Compound & Symmetry & Functional & Bulk elastic modulus [GPa] \\
\hline
Sc$_{8}$IrPd$_{2}$ & C2/m, monoclinic & DFT (r2SCAN) & 88 \\
Ba$_{2}$Pd$_{6}$ZnSi & R$\bar{3}$m, rhombohedral & DFT (r2SCAN) & 88 \\
GaCrGeO$_{6}$ & P4$_{2}$nm, tetragonal & r2SCAN+U & 236 \\
La$_{3}$InB & Pm$\bar{3}$m, cubic & DFT (r2SCAN) & 46 \\